Simulation summary

[DFT (PBE)] CoRu3 (P-6m2, hexagonal), using the CoCu3 cell parameters (remark: doubtful): net moment = 0.00 μB/atom